{"compound": "non-crystalline Ga-Zn oxide of metal composition Ga:Zn = 1:1", "system": "Ga atom (bonded to 4 O at 1.81 to 1.92 Å) (the 4th highest in coupling of 6 such), pristine, quenched model 3", "method": "HSE06 on r2SCAN geometries", "remark": "such values missed their lab check; a learned potential made the glass", "quadrupole coupling C_Q of ⁷¹Ga [MHz]": -17.5}
{"compound": "amorphous In-Ga oxide (In:Ga = 1:1)", "system": "Ga atom (bonded to 4 O; 3.66 Å from the defect) at an O vacancy with one H 2.1 Å away (charge -1; as H on metal; the missing O was bonded to 2 In and 1 Ga; the metals nearest to the vacant site are Ga at 1.6 Å, In at 2.0 Å, In at 2.2 Å, In at 3.7 Å and Ga at 3.7 Å)", "method": "HSE06 on r2SCAN geometries", "remark": "such values missed their lab check; a learned potential made the glass; it may ionize in a larger cell; metals trap two of the electrons, and in HSE06 such forms are almost never as stable as charge +1; the sign means little, as η is near 1", "quadrupole coupling C_Q of ⁷¹Ga [MHz]": 22.0}
{"compound": "non-crystalline In-Ga oxide of metal composition In:Ga = 1:2", "system": "Ga atom (bonded to 4 O; 3.92 Å from the defect) at interstitial H (charge -1; as H on metal; nearest metals Ga at 1.7 Å, Ga at 1.9 Å, In at 3.3 Å, Ga at 3.4 Å and Ga at 3.4 Å)", "method": "r²SCAN", "remark": "such values missed their lab check; a learned potential made the glass; usually not the lowest form at this charge", "quadrupole coupling C_Q of ⁷¹Ga [MHz]": -8.0, "field-gradient asymmetry η": 0.66}
{"compound": "non-crystalline Ga-Zn oxide of metal composition Ga:Zn = 1:2", "system": "Ga atom (bonded to 4 O; 3.99 Å from the defect) at an O vacancy (charge +2; the missing O was bonded to 4 Zn; nearest metals Zn at 2.2 Å, Zn at 2.6 Å, Zn at 2.8 Å, Ga at 3.1 Å and Zn at 3.3 Å)", "method": "HSE06 on r2SCAN geometries", "remark": "such values missed their lab check; a learned potential made the glass; includes a lasting rearrangement of the glass", "quadrupole coupling C_Q of ⁷¹Ga [MHz]": 12.3}